| Crystal | Space group | Functional | Largest spin moment within a sphere [μB] | Best other order less best altermagnet [meV per magnetic atom] |
|---|---|---|---|---|
| barium magnesium tungsten oxide (Ba₃MgW₂O₉) | C2, no. 5 | r2SCAN+U | 0.39 | -31 |